DFT results

[r²SCAN] β-Si3N4 (0001) with surface densities of 6.0 Cl and 6.0 NH per square nanometre, recoil ejection of N from the surface, N recoil perpendicular to and away from the surface, site 1.73 Å below the outermost atom, 3 N–Si surface bonds, cell area 1.50 nm², 0 K: mean length of its N–Si bonds with the surface prior to the kick = 1.71 Å, atoms-in-molecules (AIM) charge on the kicked N before the impulse = -2.30 e, average net atomic charge (Bader) per Si atom bonded to it before the recoil is applied = 3.04 e